First-principles data

| crystal | space group | case | theory | shortest C-V interatomic distance [angstrom] | distance from C to the nearest occupied ideal V lattice site [angstrom] | d(C–nearest vacant N site) [angstrom] | d(C–nearest vacant V site) [angstrom] |
|---|---|---|---|---|---|---|---|
| V<sub>2</sub>N (divanadium nitride) | P-31m | carbon trapped by the vanadium vacancy, C next to 6 V, host N displaced off the lattice sites | DFT-r2SCAN | 1.94 | 1.87 | 2.1 | 3.6 |